First-principles data

We ran GW (G0W0 from PBEsol) on MgZn$_{2}$S$_{2}$Se in P3m1, #156 (+3% (0001) biaxial strain, out-of-plane dimension fixed) and found that its computed smallest direct gap is 2.347 eV.
We ran DFT-PBE on ScInN$_{2}$ in P4/mmm, #123 (uniaxial [001] strain of -0.75%) and found that its computed smallest direct gap is 0.681 eV.